Simulation summary

Formula & Space group & Theory & Remark & Mixing enthalpy (reference states: Fe and Mn, both in space group Fm-3m) [meV/atom] \\
\hline
cubic FeMn$_3$ & Pm-3m & GGA-PBEsol & doubtful & -20.56 \\
tetragonal FeMn & P4/mmm & r²SCAN & doubtful & -35.82 \\